{"compound": "LaY3As4", "space_group": "Cmmm", "method": "r2SCAN", "DOS within ~0.4 eV of EF [states/eV per atom]": 0.082}
{"compound": "Fe7Rh", "space_group": "Im-3m", "method": "PBEsol", "DOS within ~0.4 eV of EF [states/eV per atom]": 0.873, "spin polarization ratio near the Fermi energy [%]": 18.21, "largest on-site spin moment [μB]": 2.539}
{"compound": "W2B3", "space_group": "Imm2", "system": "neutral V_W center (8-fold site), 25 atoms per supercell", "method": "TM", "DOS within ~0.4 eV of EF [states/eV per atom]": 0.246}
{"compound": "Zr2Ru3PdSi3", "space_group": "Amm2", "system": "neutral V_Zr center, 36 atoms per supercell", "method": "r2SCAN+SOC", "DOS within ~0.4 eV of EF [states/eV per atom]": 0.535}
{"compound": "Pd5CuIn2", "space_group": "Pbam", "system": "neutral V_Pd center (site 3 of 3), 32 atoms per supercell", "method": "SG4", "DOS within ~0.4 eV of EF [states/eV per atom]": 0.412}
{"compound": "Sr4MoVO8", "space_group": "Cmmm", "system": "neutral Sr interstitial, 28-atom cell", "method": "PBEsol", "remark": "doubtful", "DOS within ~0.4 eV of EF [states/eV per atom]": 0.338, "spin polarization ratio near the Fermi energy [%]": -3.38, "net magnetic moment of the simulation cell (spin only) [μB]": 1.878, "largest on-site spin moment [μB]": 1.006}
{"compound": "SnGe4", "space_group": "I41/a", "system": "Ga_Sn center, 1 out of 6", "method": "HSE06", "DOS within ~0.4 eV of EF [states/eV per atom]": 0.134}
{"compound": "Mg6Pt5Au", "space_group": "P2/m", "system": "Sn_Mg center (next to 2 Au, 4 Mg and 6 Pt), 1 out of 12", "method": "PBEsol", "DOS within ~0.4 eV of EF [states/eV per atom]": 0.265}
{"compound": "Cd2Cu3Ga", "space_group": "P63/mmc", "method": "HSE06", "remark": "doubtful", "DOS within ~0.4 eV of EF [states/eV per atom]": 0.153}
{"compound": "Ti3RuPd4", "space_group": "P4/mmm", "system": "neutral Ti_Ru center, 32 atoms per supercell", "method": "HSE06", "DOS within ~0.4 eV of EF [states/eV per atom]": 0.418}
{"compound": "Ta8Nb2C5", "space_group": "P-1", "system": "Hf substituting for Ta (site 1 of 4), 1 in 16", "method": "HSE06", "DOS within ~0.4 eV of EF [states/eV per atom]": 0.192}
{"compound": "WIr2Rh", "space_group": "Amm2", "system": "neutral W vacancy (site 2 of 2), 32-atom cell", "method": "rMS-RPBEl", "DOS within ~0.4 eV of EF [states/eV per atom]": 0.575}
{"compound": "ZrAu5Ag2", "space_group": "I4/mmm", "method": "PBEsol", "DOS within ~0.4 eV of EF [states/eV per atom]": 0.392}
{"compound": "TiHf2NbO8", "space_group": "Pmm2", "system": "Zr substituting for Hf (site 2 of 2), 1 in 4", "method": "r2SCAN", "DOS within ~0.4 eV of EF [states/eV per atom]": 0.134}
{"compound": "TiPd6Bi", "space_group": "P4/mmm", "method": "WC", "DOS within ~0.4 eV of EF [states/eV per atom]": 0.542}
{"compound": "Cu3PS4 (copper(I) tetrathiophosphate)", "space_group": "P-43m", "method": "BEEF-vdW", "DOS within ~0.4 eV of EF [states/eV per atom]": 0.199}
{"compound": "HfTaSe2Te2", "space_group": "P2/m", "method": "HISS", "DOS within ~0.4 eV of EF [states/eV per atom]": 0.318}
{"compound": "Zr3Nb3Pt2", "space_group": "R32", "method": "r2SCAN", "DOS within ~0.4 eV of EF [states/eV per atom]": 0.715}
{"compound": "CrAu8", "space_group": "I4/mmm", "system": "Pd_Au center (next to 10 Au and 2 Cr), 1 out of 24", "method": "r2SCAN", "DOS within ~0.4 eV of EF [states/eV per atom]": 0.333, "spin polarization ratio near the Fermi energy [%]": 10.05, "largest on-site spin moment [μB]": 3.990}
{"compound": "CaAu2Si2", "space_group": "I4/mmm", "system": "neutral V_Ca center, 25 atoms per supercell", "method": "rev-vdW-DF2", "DOS within ~0.4 eV of EF [states/eV per atom]": 0.362}
{"compound": "Pt3Sn2", "space_group": "Cmcm", "method": "r2SCAN+D3(BJ)-ATM", "DOS within ~0.4 eV of EF [states/eV per atom]": 0.365}
{"compound": "CaYPd4Ga2", "space_group": "P-6m2", "system": "neutral V_Ga center, 32 atoms per supercell", "method": "r2SCAN", "DOS within ~0.4 eV of EF [states/eV per atom]": 0.455}
{"compound": "Sc2Rh4Cu2B", "space_group": "I4/mmm", "system": "neutral Sc_Rh center, 36 atoms per supercell", "method": "PBEsol", "DOS within ~0.4 eV of EF [states/eV per atom]": 0.280}
{"compound": "ZrS (zirconium monosulfide)", "space_group": "P4/nmm", "method": "GFN1-xTB (tight binding)", "DOS within ~0.4 eV of EF [states/eV per atom]": 3.295}
{"compound": "TiMo3S7Se", "space_group": "Pm", "system": "Te_S center (site 6 of 7), 1 out of 28", "method": "HSE06+D3(BJ)", "DOS within ~0.4 eV of EF [states/eV per atom]": 0.203}
{"compound": "Cu4Zn8Sn", "space_group": "C2/m", "method": "HISS", "DOS within ~0.4 eV of EF [states/eV per atom]": 0.239}
{"compound": "YbZn11", "space_group": "I41/amd", "system": "In_Zn center (site 1 of 3), 1 out of 22", "method": "HSE06", "DOS within ~0.4 eV of EF [states/eV per atom]": 0.185}
{"compound": "Cu2ZnO4", "space_group": "R3m", "method": "SOGGA", "DOS within ~0.4 eV of EF [states/eV per atom]": 0.721}
{"compound": "La2Rh4AuAs3", "space_group": "P-4m2", "system": "neutral V_Rh center (site 3 of 3), 30 atoms per supercell", "method": "HISS", "DOS within ~0.4 eV of EF [states/eV per atom]": 0.348}
{"compound": "BaO2F", "space_group": "R3m", "system": "S substituting for O (4-fold site), 1 in 16", "method": "r2SCAN+SOC", "DOS within ~0.4 eV of EF [states/eV per atom]": 0.638}
{"compound": "Ba3CaRh2O9", "space_group": "P-3m1", "method": "WC", "DOS within ~0.4 eV of EF [states/eV per atom]": 0.701, "largest on-site spin moment [μB]": 0.001}
{"compound": "Ta4Al5", "space_group": "I4/mmm", "system": "neutral V_Al center (next to 8 Al and 4 Ta), 27 atoms per supercell", "method": "HSE12s", "DOS within ~0.4 eV of EF [states/eV per atom]": 0.332}